DFT results

| compound | space group | system | measured | functional | result |
|---|---|---|---|---|---|
| ordered PbS0.5Te0.5 | R-3m, No. 166 | - | - | DFT-PBEsol | effective mass of electrons 0.12 m_0 |
| PtNi | R-3m, No. 166 | on the lattice of NiCu | unstrained PtNi (disordered, Fm-3m): saturation moment per atom = 0.25 μB (disordered, vibrating sample magnetometer) | AM05 | magnetization M 0.35 μB/atom |
| ordered GeS1.5Se0.5 | P3m1, No. 156 | at 1 GPa | - | PBE+D3(BJ) | volume per atom 19.4 Å³/atom |
| W7Re | C2/m | - | - | DFT-PBEsol | volume per atom 15.6 Å³/atom |